Simulation summary

| compound | symmetry | functional | result |
|---|---|---|---|
| La₂NiRu₂ | No. 71 | r²SCAN | absorptive part of the interband relative permittivity at 3 eV 19; absorptive part of the interband relative permittivity at 5 eV 7.3 |
| LaY2Ge4 | Immm | r²SCAN | absorptive part of the interband relative permittivity at 0.5 eV 44; absorptive part of the interband relative permittivity at 0.75 eV 41; absorptive part of the interband relative permittivity at 1 eV 34; absorptive part of the interband relative permittivity at 1.25 eV 30; absorptive part of the interband relative permittivity at 1.5 eV 21; absorptive part of the interband relative permittivity at 2 eV 14 |